DFT results

MgSe$_2$Sn [P6$_3$mc] | hybrid DFT (HSE06) | theoretical band gap: 1.47 eV